Calculated properties

[r²SCAN] MoMnIrGe in F-43m, no. 216, -1% [001] uniaxial strain (remark: doubtful): density of states within about 0.2 eV of the Fermi level = 0.312 states/eV per atom, mean Fermi velocity = 3.224 10⁵ m/s, spin polarisation near the Fermi level = 79.91 %, largest spin moment on one atom = 3.254 μB, orbital moment of the most magnetic element = 0.050 μB, energy relative to the unstrained cell = 0.939 meV/atom
[r²SCAN] WNi4Al3 in I4/mmm, no. 139, +2% [001] uniaxial strain: density of states within about 0.2 eV of the Fermi level = 0.537 states/eV per atom, energy relative to the unstrained cell = 1.968 meV/atom, uniaxial stress, positive in tension = 2.395 GPa
[MS2] Hf6PdGa2 in P-62m, no. 189: density of states within about 0.2 eV of the Fermi level = 0.914 states/eV per atom
[r²SCAN-L] Nb3Cu in Pm-3n, no. 223, lattice parameters set to Nb3Au values: density of states within about 0.2 eV of the Fermi level = 1.495 states/eV per atom